Formula  Functional  Remark  p-type SBH [eV]
crystalline TaC/Al2O3 interface, with 7 interfacial O atoms per nm²  r²SCAN with HSE06 band edges  a learned potential made the glass; doubtful  4.309
Ag3Rh/ZrO2 interface  r²SCAN with HSE06 band edges  a learned potential made the glass; doubtful  3.733
V3Nb/ZrO2 interface  r²SCAN with HSE06 band edges  a learned potential made the glass; doubtful  4.124
W3Al on amorphous HfO2  r²SCAN with HSE06 band edges  a learned potential made the glass; doubtful  4.213